Computed values

We ran DFT-LDA on Pt2SiGe3 (Pm) (remark: doubtful: it includes the strain energy of another functional's geometry) and found that its energy of mixing from PtGe2 and PtSi2 in the Pnnm structure is -1.032 meV/atom.